Computed values

r2SCAN run on Na₂ErSbS₄ in P2/m finished: electron density of states mass = 0.70 m_e, effective density of conduction states at 300 K = 1.5e+19 per cm³, distance to the next conduction band = 0.57 eV, hole mass = 0.61 m_e, hole density of states mass = 0.96 m_e, effective density of valence states at 300 K = 2.4e+19 per cm³
r2SCAN run on AgIn₂SbO₆ in R3 finished: electron density of states mass = 0.20 m_e, effective density of conduction states at 300 K = 2.3e+18 per cm³, distance to the next conduction band = 4.70 eV, hole mass = 5.4 m_e, hole density of states mass = 19 m_e, effective density of valence states at 300 K = 2e+21 per cm³
r2SCAN+rVV10 run on RbCuCdS₂ in Cmme finished: electron density of states mass = 0.42 m_e, effective density of conduction states at 300 K = 7e+18 per cm³, distance to the next conduction band = 0.27 eV, hole mass = 1.5 m_e, hole density of states mass = 1.5 m_e, effective density of valence states at 300 K = 4.6e+19 per cm³
r2SCAN+U run on CeB₄O₆(OH)₂Cl in Cc finished: electron density of states mass = 32 m_e, effective density of conduction states at 300 K = 4.4e+21 per cm³, distance to the next conduction band of its spin = 0.00 eV, distance to the conduction bottom of the other spin = 0.88 eV, hole density of states mass = 26 m_e, effective density of valence states at 300 K = 3.2e+21 per cm³